Simulation summary

Y2NiMnO6 (P21/c), at 300 K by r2SCAN+U -> frequency below which phonons contribute 50% of κL in 100 nm grains 91 cm^-1, frequency below which phonons contribute 90% of κL in 100 nm grains 252 cm^-1
monoclinic Ba2BiCmO6 (P2_1/c), calculated at 300 K by r2SCAN -> frequency below which phonons contribute 50% of κL in 100 nm grains 72 cm^-1, frequency below which phonons contribute 90% of κL in 100 nm grains 280 cm^-1
cubic ordered Mg0.75Cd0.25S (P-43m), calculated at 300 K by r2SCAN -> frequency below which phonons contribute 50% of κL in 100 nm grains 101 cm^-1, frequency below which phonons contribute 90% of κL in 100 nm grains 188 cm^-1
orthorhombic yttrium copper sulfide (YCuS2) (P2_12_12_1), calculated at 300 K by r2SCAN -> frequency below which phonons contribute 50% of κL in 100 nm grains 47 cm^-1, frequency below which phonons contribute 90% of κL in 100 nm grains 146 cm^-1
hexagonal Sr4OBr6 (P6_3mc), calculated at 300 K by r2SCAN+rVV10 -> frequency below which phonons contribute 50% of κL in 100 nm grains 34 cm^-1, frequency below which phonons contribute 90% of κL in 100 nm grains 120 cm^-1
CaAl2O4 (P21/c), at 600 K by r2SCAN -> frequency below which phonons contribute 50% of κL in 100 nm grains 77 cm^-1, frequency below which phonons contribute 90% of κL in 100 nm grains 551 cm^-1
rhombohedral zinc cobalt tungsten oxide (Zn2CoWO6) (R3), calculated at 300 K by r2SCAN+U -> frequency below which phonons contribute 50% of κL in 100 nm grains 80 cm^-1, frequency below which phonons contribute 90% of κL in 100 nm grains 298 cm^-1
trigonal lanthanum chromium iridium oxide (LaCrIrO6) (P-31c), calculated at 600 K by r2SCAN+U -> frequency below which phonons contribute 50% of κL in 100 nm grains 69 cm^-1, frequency below which phonons contribute 90% of κL in 100 nm grains 281 cm^-1